DFT results

bare tungsten(110), reaction MoO2Cl2 → MoOCl2* + O* at a full inhibitor layer of ethanol (bound by EtOH → C2H5O* + ½ H2; 6.7 per nm²), less one molecule per cell,, cell footprint 1.48 nm²
functional: rev-vdW-DF2//r2SCAN+rVV10
remark: not checked against measurements; the reference layer relaxed to a lower form; the top may be a constrained point on the way into the layer; the top of the way in, as none of the reaction's own was located
apparent activation energy relative to the separated reactants: -0.71 eV
change in transition-state energy on inhibition, inhibited minus uninhibited, most favourable site on each surface: 3.66 eV

bare ruthenium(0001), reaction [C5H6O2]H* + Hf(OtBu)4 → [C5H6O2]Hf(OtBu)3* + tBuOH (Hf(OtBu)4 = tetrakis(tert-butoxo)hafnium) at a full inhibitor layer of acetylacetone (enol) (bound by Hacac → C5H7O2* + ½ H2; 2.5 per nm²), 1.57 nm² slab cell, gas phase at 10 Pa
functional: transition-state theory on r2SCAN+rVV10
remark: not checked against measurements; with estimated vibrations
common logarithm of the net per-site reaction rate in s⁻¹ at 150 °C, competition from other reactions ignored: -4.0
common logarithm of the net per-site reaction rate in s⁻¹ at 250 °C, competition from other reactions ignored: -3.4
common logarithm of the net per-site reaction rate in s⁻¹ at 350 °C, competition from other reactions ignored: -3.4

amorphous HfO2 with 6.7 OH per nm², reaction CoCp(CO)2 → Co(CO)2* + C5H5* (CoCp(CO)2 = dicarbonyl(cyclopentadienyl)cobalt), 1.19 nm² cell, gas at 10 Pa
functional: transition-state theory on r2SCAN+rVV10
remark: this method missed its lab check on sticking probabilities; a lower path may exist; one patch of a glass that a learned potential made; the saddle may be that of another motion; with estimated vibrations
log₁₀ of the Arrhenius prefactor for the surface reaction starting from the adsorbed state, in s⁻¹, at 250 °C: 13.1
log10 of the first-order rate constant for reaction of the adsorbed species, in s⁻¹, at 250 °C: -8.6

(2×1)-O/Mo(110) with 1/2 ML of O at 3-fold sites, reaction RuCp2 → C10H9Ru* + H* (by C-H scission, with the H going to the surface's O; RuCp2 = bis(cyclopentadienyl)ruthenium), cell footprint 1.12 nm²
functional: optB88-vdW//r2SCAN+rVV10
remark: r2SCAN+rVV10 missed its lab check on barriers
activation energy from the adsorbed state: 0.71 eV
apparent activation energy relative to the separated reactants: -0.10 eV

bare TiN(100), reaction Ru(EtCp)(NC4H4) → C11H12NRu* + H* (by C-H scission, on the surface's metal atoms; Ru(EtCp)(NC4H4) = (ethylcyclopentadienyl)(pyrrolyl)ruthenium) at a full inhibitor layer of bis(dimethylamino)dimethylsilane (bound by SiMe2(NMe2)2 → SiC4H12N* + C2H6N*; 1.1 per nm²), less one molecule per cell,, 1.78 nm² cell
functional: optB88-vdW//r2SCAN+rVV10
remark: not checked against measurements
apparent activation energy relative to the separated reactants: -0.83 eV
activation energy from the adsorbed state: 1.85 eV
change in transition-state energy on inhibition, inhibited minus uninhibited, most favourable site on each surface: -0.25 eV

Si(100)-(2×1) with one Si–NH2 and one Si–H per dimer and all Si–NH2 sites along the same edge of the row, reaction N-H* + Hf(MeCp)2Me(OMe) → N-Hf(MeCp)2(OMe)* + CH4 (Hf(MeCp)2Me(OMe) = methoxo(methyl)bis(methylcyclopentadienyl)hafnium), 1.18 nm² slab cell, gas phase at 10 Pa
functional: transition-state theory on r2SCAN+rVV10
remark: not checked against measurements
log₁₀ of the Arrhenius prefactor for desorption of the gaseous reaction product, in s⁻¹, at 250 °C: 12.8
log10 of the desorption rate constant of the gaseous product in s⁻¹ at 250 °C: 13.0

bare Cu(110), tricarbonyl(trimethylenemethane)ruthenium adsorbed, 1.08 nm² cell
functional: r2SCAN+rVV10
remark: the adsorbed molecule has a nearly broken bond
closest approach of the molecule's C to any surface Cu atom: 2.01 Å
closest approach of the molecule's Ru to any surface Cu atom: 2.57 Å
maximum adsorption-induced Ru–C bond stretching in the molecule: 61 %
Q_Bader(adsorbate): -0.92 e

amorphous SiO2 with 4.1×10¹⁴ OH/cm², bis(N,N'-diisopropylacetamidinato)manganese adsorbed on a full inhibitor layer of (dimethylamino)trimethylsilane (bound by SiMe3(NMe2) + H* → SiC3H9* + C2H7N; 2.8 per nm²), cell footprint 1.45 nm²
functional: transition-state theory on r2SCAN+rVV10
remark: not checked against measurements; one patch of a glass that a learned potential made; the slab has a lower form; with estimated vibrations
Arrhenius E_a for molecular desorption at 250 °C: 0.75 eV
log10(A_des / s⁻¹) for molecular desorption at 250 °C: 20.0
log10 of the molecular desorption rate constant in s⁻¹ at 150 °C: 11.1
log10 of the molecular desorption rate constant in s⁻¹ at 250 °C: 12.8

bare cubic TaN(100), distorted, tetrakis(dimethylamido)hafnium adsorbed on a full inhibitor layer of bis(dimethylamino)dimethylsilane (bound by SiMe2(NMe2)2 → SiC4H12N* + C2H6N*; 1.3 per nm²), 1.54 nm² cell
functional: r2SCAN+rVV10
remark: not checked against measurements; its electronic state is in doubt; the ideal slab's distortion is peculiar to this cell
adsorption energy of the intact molecule, negative when bound: -0.87 eV

wurtzite CoO(0001) with 5.7 bridging OH per nm² (a model of cobalt's native oxide), carrying the product of O-H* + Mo(NtBu)2(NMe2)2 → O-Mo(NtBu)2(NMe2)* + HNMe2, reaction Mo(NtBu)2(NMe2)* + H2 → MoH(NtBu)2* + HNMe2, 1.40 nm² slab cell, gas phase at 10 Pa
functional: transition-state theory on r2SCAN+rVV10
remark: not checked against measurements; the reference surface relaxed to a lower form; with estimated vibrations
common logarithm of the net per-site reaction rate in s⁻¹ at 150 °C, competition from other reactions ignored: -10.6
common logarithm of the net per-site reaction rate in s⁻¹ at 250 °C, competition from other reactions ignored: -8.0
common logarithm of the net per-site reaction rate in s⁻¹ at 350 °C, competition from other reactions ignored: -6.3
common logarithm of the net per-site reaction rate in s⁻¹ at 450 °C, competition from other reactions ignored: -5.0

β-Si3N4(0001) with 6.0 OH and 6.0 NH per nm², carrying the product of O-H* + Ru(PhEt)(Et-chd) → O-Ru(PhEt)(Et-chd·H)*, reaction Ru(PhEt)(Et-chd·H)* + H2 → RuH(PhEt)(Et-chd·H)* + H* (with that H on an atom that held the fragment), 1.50 nm² cell
functional: r2SCAN+rVV10
remark: the slab has a lower form
H–O separation at the saddle point for the bond that forms: 1.90 Å
Ru–H separation at the saddle point for the bond that forms: 2.33 Å
H-H distance at the transition state, for a bond that the reaction breaks: 0.77 Å
lower bound on the saddle-point imaginary frequency: 327 cm-1

native oxide of molybdenum, modeled as amorphous MoO3 with 4.1 OH per nm², reaction Ru(EtCp)2 → C14H17Ru* + H* (by C-H scission; Ru(EtCp)2 = bis(ethylcyclopentadienyl)ruthenium) at a full inhibitor layer of aniline (bound by aniline + OH* → C6H6N* + H2O; 2.7 per nm²), 1.46 nm² slab cell, gas phase at 10 Pa
functional: transition-state theory on rev-vdW-DF2//r2SCAN+rVV10
remark: not checked against measurements; from a constrained structure, not a true saddle; one patch of a glass that a learned potential made; the product can fall back, so it assumes a further step that takes 1 s; with estimated vibrations
common logarithm of the net per-site reaction rate in s⁻¹ at 150 °C, competition from other reactions ignored: -11.2
common logarithm of the net per-site reaction rate in s⁻¹ at 250 °C, competition from other reactions ignored: -11.6
common logarithm of the net per-site reaction rate in s⁻¹ at 350 °C, competition from other reactions ignored: -12.0

bare platinum(111), reaction Ru(EtCp)(NC4H4) → C11H12NRu* + H* (by C-H scission; Ru(EtCp)(NC4H4) = (ethylcyclopentadienyl)(pyrrolyl)ruthenium), 1.07 nm² slab cell, gas phase at 10 Pa
functional: transition-state theory on rev-vdW-DF2//r2SCAN+rVV10
remark: this method missed its lab check on sticking probabilities; a lower, reacted state exists; its electronic state is in doubt
log10 of the first-order rate constant for reaction of the adsorbed species, in s⁻¹, at 250 °C: 12.3
log10 k_r (reverse reaction, k_r in s⁻¹) at 250 °C: 6.1
log10 of the reaction probability at 250 °C: 0.0

amorphous Ta2O5 with 4.7 OH per nm² after the reaction O-H* + Mo(PhEt)2 → O-Mo(PhEt)(PhEt·H)*, reaction Mo(PhEt)(PhEt·H)* + H2 → MoH(PhEt)* + PhEt·H2, 1.27 nm² slab cell, gas phase at 10 Pa
functional: transition-state theory on r2SCAN+rVV10
remark: not checked against measurements; a lower path may exist; a structure isn't fully relaxed; includes a rearrangement of the surface; one patch of a glass that a learned potential made; the precursor's own reaction is doubtful; the reference surface isn't in its lowest form; the saddle may be that of another motion; the slab has a lower form; the surface rearranged as it relaxed
Arrhenius activation energy of the surface reaction starting from the adsorbed state at 250 °C: 1.04 eV
log₁₀ of the Arrhenius prefactor for the surface reaction starting from the adsorbed state, in s⁻¹, at 250 °C: 13.3
log10 of the first-order rate constant for reaction of the adsorbed species, in s⁻¹, at 250 °C: 3.3